Mg3Pd [P63cm], neutral Pd-on-Mg antisite defect (site 4 of 4), 24-atom cell | MS-PBEl | density of states N(E) averaged over approximately E_F ± 0.4 eV 0.419 states/eV per atom
CuAl7 [P4/mmm] | HSE06 (remark: doubtful) | density of states N(E) averaged over approximately E_F ± 0.4 eV 0.293 states/eV per atom
Ta2WMoN4 [P3m1] | r2SCAN | density of states N(E) averaged over approximately E_F ± 0.4 eV 0.285 states/eV per atom
Ti2Cr2GaS8 [Imm2] | SCAN+rVV10 | density of states N(E) averaged over approximately E_F ± 0.4 eV 0.116 states/eV per atom | spin polarization P close to the Fermi level 51.14 % | maximum atom-resolved spin moment 2.874 μ_B
full-Heusler FeCo2Ge | rev-vdW-DF2 | density of states N(E) averaged over approximately E_F ± 0.4 eV 1.188 states/eV per atom | maximum atom-resolved spin moment 2.775 μ_B
Ca2HfTaN4 [P2/m], neutral Hf vacancy, 32-atom cell | r2SCAN | density of states N(E) averaged over approximately E_F ± 0.4 eV 0.009 states/eV per atom
Mg15CuSi8 [Cm] | r2SCAN+D4 | density of states N(E) averaged over approximately E_F ± 0.4 eV 0.216 states/eV per atom
B20 PtAl [P213], Mn substituting for Pt, 3.12% Mn | MS1 | density of states N(E) averaged over approximately E_F ± 0.4 eV 0.181 states/eV per atom | spin polarization P close to the Fermi level -15.83 % | maximum atom-resolved spin moment 3.709 μ_B
FeCoNiAl [F-43m], neutral Al-on-Ni antisite defect, 32-atom cell | HSE06 | density of states N(E) averaged over approximately E_F ± 0.4 eV 0.218 states/eV per atom | spin polarization P close to the Fermi level -3.82 % | cell spin magnetic moment 44.21 μ_B | maximum atom-resolved spin moment 3.466 μ_B
Sb10Se3 [R-3m], Br-on-Se substitution (6-fold site), 1 in 12 | HSE06+D3(BJ) | density of states N(E) averaged over approximately E_F ± 0.4 eV 0.158 states/eV per atom
ScPd14Zn [P4/mmm], Au-on-Pd substitution (site 2 of 5), 7.14% Au | LDA | density of states N(E) averaged over approximately E_F ± 0.4 eV 1.008 states/eV per atom
Y2PtAg [P4/mmm] | HSE06 | density of states N(E) averaged over approximately E_F ± 0.4 eV 0.549 states/eV per atom
Ru2Ni3CuAl6 [P4mm], neutral Cu-on-Ru antisite defect (site 2 of 2), 48-atom cell | TM | density of states N(E) averaged over approximately E_F ± 0.4 eV 0.373 states/eV per atom
SrCuSi3 [I4mm], As-on-Si substitution (5-fold site), 1 in 27 | vdW-DF2 | density of states N(E) averaged over approximately E_F ± 0.4 eV 0.275 states/eV per atom
Mn12Ge5 [R32], neutral Ge vacancy (11-fold site), 34-atom cell | PBEsol (remark: doubtful) | density of states N(E) averaged over approximately E_F ± 0.4 eV 1.055 states/eV per atom | spin polarization P close to the Fermi level 11.41 % | cell spin magnetic moment 37.46 μ_B | maximum atom-resolved spin moment 2.138 μ_B
CoNi7Si2Ge2 [Pm], Fe substituting for Ni (next to 1 Co, 1 Ge, 7 Ni and 4 Si), 1 in 14 | PBEsol | density of states N(E) averaged over approximately E_F ± 0.4 eV 0.580 states/eV per atom